Simulation summary

Calculations on the reaction Hf(NMe2)4 → C8H23HfN4* + H* (by C-H scission; Hf(NMe2)4 = tetrakis(dimethylamido)hafnium) at a full inhibitor layer of 3-hexyne (bound by hexyne → C6H9* + ½ H2; 3.3 per nm²) on bare Mo(110) (1.54 nm² cell, gas at 10 Pa) with transition-state theory on rev-vdW-DF2//r²SCAN+rVV10 (remark: not checked against measurements; a product has no bond to the surface, and might desorb; with estimated vibrations) yield a log10 of the back-reaction rate constant in s⁻¹ at 250 °C of -1.9.

Calculations on the reaction Hf(NMe2)4 → C8H23HfN4* + H* (by C-H scission; Hf(NMe2)4 = tetrakis(dimethylamido)hafnium) at a full inhibitor layer of 3-hexyne (bound by hexyne → C6H9* + ½ H2; 3.4 per nm²) on clean tungsten (110) surface (cell footprint 1.48 nm², gas pressure set to 10 Pa) with transition-state theory on r²SCAN+rVV10 (remark: not checked against measurements; a product has no bond to the surface, and might desorb; an unconfirmed saddle; with estimated vibrations) yield a log10 of the back-reaction rate constant in s⁻¹ at 250 °C of 3.7.

With transition-state theory on optB88-vdW//r²SCAN+rVV10, we obtain for the reaction HfCp(NMe2)3 → C11H22HfN3* + H* (by C-H scission; HfCp(NMe2)3 = (cyclopentadienyl)tris(dimethylamido)hafnium) at a full inhibitor layer of methanesulfonic acid (bound by MeSO3H → CH3SO3* + ½ H2; 5.7 per nm²), less one molecule per cell, on clean ruthenium (0001) surface (cell footprint 1.57 nm², gas pressure set to 10 Pa) (remark: not checked against measurements; a product has no bond to the surface, and might desorb; the inhibitors move aside, over an unknown barrier; with estimated vibrations) a log10 of the back-reaction rate constant in s⁻¹ at 250 °C of -0.9.

Calculations on the reaction [C4H9S]* + WF6 → F* + [C4H9S]WF5 at a full inhibitor layer of butanethiol (bound by BuSH → C4H9S* + ½ H2; 5.6 per nm²) on bare TiN(100) (1.78 nm² cell, gas at 10 Pa) with transition-state theory on optB88-vdW//r²SCAN+rVV10 (remark: not checked against measurements; from a constrained structure, not a true saddle; in the adsorbed product the ligand only bridges to the surface; other bonds change too; the constraint may raise the top; the reference layer relaxed to a lower form; the top may be a constrained point on the way into the layer; with estimated vibrations) yield a log10 of the back-reaction rate constant in s⁻¹ at 400 °C of 8.4.